Crystal	Case	Theory	Ionization energy [eV]
c-Si (1 1 0)	H-terminated 3.8 Å slab	revTPSS	5.2